According to r²SCAN+rVV10 with HSE06 band edges, a film of XeF3 (10-1) on Ge4As2Te7 (0001) has a valence band discontinuity ΔE_v (positive if higher in XeF3) of -3.92 eV.
At the HSE06 with spin–orbit coupling level, AlSb/GaSb on AlAs0.375Sb0.625(001) shows a conduction band discontinuity ΔE_c (positive if higher in GaSb) of -0.0900 eV, a valence band discontinuity ΔE_v (positive if higher in AlSb) of -0.458 eV, a calculated band gap E_g of AlSb of 1.24 eV and a calculated band gap E_g of GaSb of 0.690 eV. Measurements on the interface of GaSb with AlSb find a conduction band offset of 0.5 eV (in size, superlattice, photoemission) and a valence band offset of 0.4 eV (GaSb's edge is the higher, superlattice).
At the r²SCAN+rVV10 level, IrSi (101) grown on BiAlO3 (11-20) shows a minimum interfacial distance of 1.66 Å.
At the HSE06 with spin–orbit coupling level, In0.6875Al0.3125As/CdS0.375Se0.625, pseudomorphic on InP(110) shows a valence band discontinuity ΔE_v (positive if higher in In0.6875Al0.3125As) of 0.863 eV, a calculated band gap E_g of In0.6875Al0.3125As of 1.02 eV and a calculated band gap E_g of CdS0.375Se0.625 of 1.56 eV.
According to r²SCAN+rVV10, FeCo (110) grown on Hf (0001) has a W_sep of 4.66 J m⁻², a minimum interfacial distance of 2.46 Å and a contact potential of 0.468 eV.
At the r²SCAN+rVV10 level, P63/mmc WSe2(0001) on R-3 MgPdF6(0001) shows a W_sep of 0.496 J m⁻², a minimum interfacial distance of 2.90 Å and an interfacial dipole of -3.10 eV.
According to HSE06 with spin–orbit coupling, Zn0.0625Cd0.9375Te/In0.5Al0.5Sb, pseudomorphic on Zn0.0625Cd0.9375Te(110) (remark: this method failed a lab check: barrier for electrons) has a conduction band discontinuity ΔE_c (positive if higher in In0.5Al0.5Sb) of -0.0561 eV.
According to r²SCAN+rVV10, Ti3AlC2 (0001) grown on α-W (110) has a W_sep of 4.91 J m⁻², a minimum interfacial distance of 2.62 Å and a contact potential of -0.264 eV.